Calculated properties

- bare Cu(111) as against amorphous TiO2 with 4.1 × 10¹⁴ OH/cm², initial uptake of bis(cyclopentadienyl)dimethylhafnium with no inhibitor, gas-phase precursor at a pressure of 10 Pa: transition-state theory on rev-vdW-DF2//r²SCAN+rVV10 (no better than guessing on published processes) (remark: this method missed its lab check on sticking probabilities; first steps on ideal surfaces, not a film's selectivity; one patch of a glass that a learned potential made; the limits are for a further step that takes 1 s or no time; this approach missed its lab check on selectivity; uptake on Cu(111) may be too high) lower estimate of log10 of the relative uptake rate, Cu(111) vs. TiO2, at T = 150 °C -12.9, lower estimate of log10 of the relative uptake rate, Cu(111) vs. TiO2, at T = 250 °C -11.2, lower estimate of log10 of the relative uptake rate, Cu(111) vs. TiO2, at T = 350 °C -9.4, upper limit of log10(R_Cu(111)/R_TiO2) for uptake at 150 °C -7.2, upper limit of log10(R_Cu(111)/R_TiO2) for uptake at 250 °C -6.4, upper limit of log10(R_Cu(111)/R_TiO2) for uptake at 350 °C -5.4